MACE-MPA-0 (machine-learned potential) gives Co2PdSi6 (P-3m1) a cell volume per atom of 14.0 Å^3/atom.